Computed values

compound, symmetry, method, result
C₈H₁₀N₄NiO₆S₂, "P1̄, no. 2", r²SCAN+rVV10, EFG V_zz (Ni) -5.11 ×10²¹ V/m²; (V_xx − V_yy)/V_zz at the Ni site 0.47; unsigned quadrupole coupling constant (QCC) of Ni 20.0 MHz; highest pure quadrupole resonance frequency of nickel 10.4 MHz; EFG V_zz (S) 20.6 ×10²¹ V/m²; (V_xx − V_yy)/V_zz at the S site 0.39
Gd₃NbO₇, "Pnma, no. 62", r²SCAN, EFG V_zz (Nb) 6.46 ×10²¹ V/m²; (V_xx − V_yy)/V_zz at the Nb site 0.24; unsigned quadrupole coupling constant (QCC) of Nb 50.0 MHz; highest pure quadrupole resonance frequency of niobium 8.30 MHz
Ta2VC2, R-3m, r²SCAN, EFG V_zz (Ta) -0.31 ×10²¹ V/m²; (V_xx − V_yy)/V_zz at the Ta site 0.00; unsigned quadrupole coupling constant (QCC) of Ta 23.9 MHz; highest pure quadrupole resonance frequency of tantalum 5.11 MHz; EFG V_zz (V) -1.43 ×10²¹ V/m²; (V_xx − V_yy)/V_zz at the V site 0.00
C₁₄H₁₂BF₂NO₂, "Cc, no. 9", r²SCAN+rVV10, EFG V_zz (B) -0.182 ×10²¹ V/m²; (V_xx − V_yy)/V_zz at the B site 0.94; unsigned quadrupole coupling constant (QCC) of B 0.178 MHz; highest pure quadrupole resonance frequency of boron 0.101 MHz; EFG V_zz (N) 3.23 ×10²¹ V/m²; (V_xx − V_yy)/V_zz at the N site 0.67
Ba₆Te₃SCl₂, "C2/m, no. 12", r²SCAN+rVV10, EFG V_zz (S) -1.21 ×10²¹ V/m²; (V_xx − V_yy)/V_zz at the S site 0.12; unsigned quadrupole coupling constant (QCC) of S 2.03 MHz; highest pure quadrupole resonance frequency of sulfur 1.02 MHz; EFG V_zz (Cl) -1.53 ×10²¹ V/m²; (V_xx − V_yy)/V_zz at the Cl site 0.03
Mg₅Rh₆Sn, "Cmmm, no. 65", r²SCAN, EFG V_zz (Sn) -0.47 ×10²¹ V/m²; (V_xx − V_yy)/V_zz at the Sn site 0.59
Cu2MgAlS4, I-42m, r²SCAN, EFG V_zz (Cu) 2.74 ×10²¹ V/m²; (V_xx − V_yy)/V_zz at the Cu site 0.00; unsigned quadrupole coupling constant (QCC) of Cu 14.6 MHz; highest pure quadrupole resonance frequency of copper 7.28 MHz; EFG V_zz (Mg) 0.40 ×10²¹ V/m²; (V_xx − V_yy)/V_zz at the Mg site 0.00
Cs3TlAu6S5, P31m, r²SCAN+rVV10, EFG V_zz (Cs) 4.98 ×10²¹ V/m²; (V_xx − V_yy)/V_zz at the Cs site 0.45; unsigned quadrupole coupling constant (QCC) of Cs 0.413 MHz; highest pure quadrupole resonance frequency of cesium 0.087 MHz; EFG V_zz (Tl) -9.62 ×10²¹ V/m²; (V_xx − V_yy)/V_zz at the Tl site 0.00
Ti₂ZnO, "Cmcm, no. 63", r²SCAN, EFG V_zz (Zn) 5.10 ×10²¹ V/m²; (V_xx − V_yy)/V_zz at the Zn site 0.16; unsigned quadrupole coupling constant (QCC) of Zn 15.0 MHz; highest pure quadrupole resonance frequency of zinc 4.49 MHz; EFG V_zz (O) -1.50 ×10²¹ V/m²; (V_xx − V_yy)/V_zz at the O site 0.55
TmSc2Cu, Pnma, r²SCAN, EFG V_zz (Sc) 1.95 ×10²¹ V/m²; (V_xx − V_yy)/V_zz at the Sc site 0.68; unsigned quadrupole coupling constant (QCC) of Sc 10.4 MHz; highest pure quadrupole resonance frequency of scandium 2.11 MHz; EFG V_zz (Cu) 3.40 ×10²¹ V/m²; (V_xx − V_yy)/V_zz at the Cu site 0.21
Hg₂RhF₈, "P1̄, no. 2", r²SCAN, EFG V_zz (Rh) -21.0 ×10²¹ V/m²; (V_xx − V_yy)/V_zz at the Rh site 0.30
CdUO₄, "Cmmm, no. 65", r²SCAN, EFG V_zz (Cd) 4.08 ×10²¹ V/m²; (V_xx − V_yy)/V_zz at the Cd site 0.89; EFG V_zz (U) -75.8 ×10²¹ V/m²; (V_xx − V_yy)/V_zz at the U site 0.51
Sr₈MgAu₂, "C2/m, no. 12", r²SCAN, EFG V_zz (Mg) -1.00 ×10²¹ V/m²; (V_xx − V_yy)/V_zz at the Mg site 0.48; unsigned quadrupole coupling constant (QCC) of Mg 4.80 MHz; highest pure quadrupole resonance frequency of magnesium 1.38 MHz
ThMgAsN, R-3m, r²SCAN, EFG V_zz (N) -1.23 ×10²¹ V/m²; (V_xx − V_yy)/V_zz at the N site 0.00; unsigned quadrupole coupling constant (QCC) of N 0.609 MHz; highest pure quadrupole resonance frequency of nitrogen 0.456 MHz
CeEuAgSi₃, "Fmmm, no. 69", r²SCAN, EFG V_zz (Eu) 0.91 ×10²¹ V/m²; (V_xx − V_yy)/V_zz at the Eu site 0.13; unsigned quadrupole coupling constant (QCC) of Eu 19.8 MHz; highest pure quadrupole resonance frequency of europium 5.93 MHz; EFG V_zz (Ag) 12.0 ×10²¹ V/m²; (V_xx − V_yy)/V_zz at the Ag site 0.07
MnVI₄, "P2/m, no. 10", r²SCAN+U+rVV10, EFG V_zz (Mn) -0.135 ×10²¹ V/m²; (V_xx − V_yy)/V_zz at the Mn site 0.94; unsigned quadrupole coupling constant (QCC) of Mn 1.07 MHz; highest pure quadrupole resonance frequency of manganese 0.287 MHz; EFG V_zz (V) 0.197 ×10²¹ V/m²; (V_xx − V_yy)/V_zz at the V site 0.98